First-principles data

Formula; Space group; Case; Functional; Bader charge of Mo (ground state) [e]; Change in the Bader charge of Mo (from the perfect crystal) [e]
2H-MoS2; P63/mmc; (C_S + Cl_S) complex, 2H polytype, at the measured lattice, charge -1, atom: Mo with 1 C at 1.99 Å, 4 S at 2.40 to 2.42 Å and 1 Cl at 2.56 Å, 2.0 Å from the defect; DFT (r2SCAN); 1.33; 0.07